LDA run on Mg3Y3PtCu2 (space group P-62m) finished: density of states within about 0.2 eV of the Fermi level = 0.978 states/eV per atom
OFR2 run on In2SnTe (space group I-42d) finished: calculated band gap = 0.00 eV
HSE06 run on lithium titanium lead oxide (LiTiPb₂O₆) (space group R3) (remark: doubtful: it includes the strain energy of another functional's geometry) finished: formation energy = -1.68 eV/atom
HSE06 run on strontium magnesium fluoride (SrMgF₄) (space group I4₁/a) finished: calculated smallest direct gap = 9.052 eV